{"formula": "NiLiSO₄F", "sg": "P1̄", "case": "point defect Mn_Li, 1 in 4", "xc": "DFT-r2SCAN", "unit-cell parameter a [angstrom]": 5.179, "b [angstrom]": 5.493, "c-axis lattice parameter [angstrom]": 7.053, "mean distance between the dopant and its 4 nearest neighbours [angstrom]": 2.139, "change in cell volume per atom [%]": 2.759}